Computed values

| formula | symmetry | functional | result |
|---|---|---|---|
| TbFe2Ge2 | No. 139 | r2SCAN, with independent particles | optical constant k of the film at 365 nm 1.89; 365 nm refractive index (RI) of the film 2.65 |
| AlB2-type HfB2 | No. 191 | r²SCAN | degree of current spin polarization (negative when minority-spin dominated) 0.00 %; lowest plasma frequency ωp along any direction 4.72 eV; largest principal value of the plasma frequency tensor 4.92 eV; ρ × λ 21.9 10⁻¹⁶ Ω m²; ρ × λ (best axis) 21.3 10⁻¹⁶ Ω m²; ρλ along the worst axis 23.3 10⁻¹⁶ Ω m² |